When Mn segregated at the Σ9 (114)[1-10] symmetric tilt grain boundary in fcc Cu (Γ = 1/1.08 atoms/nm²) is calculated with r2SCAN (remark: not checked against measurements), the solute energy at the fracture surface, left in place after cleavage, relative to substitutional solution in bulk Cu (negative = segregates) is -0.21 eV. We ran r2SCAN on interfacial Mg in the Cu(111)/N-TiN(111) coincidence interface (N-terminated TiN) (one solute per 0.66 nm² of interface, lattice-matched at 4:3 surface cells with a 30° twist, mismatch strain of -2.4% and -2.4% taken up by TiN) (remark: not checked against measurements; an idealized interface, with no sites tried inside the TiN; the two sides sheared, so it depends on the coverage) and found that its free-surface segregation energy, solute on the TiN fracture surface, referenced to a substitutional site in bulk copper (negative if bound) is -2.76 eV.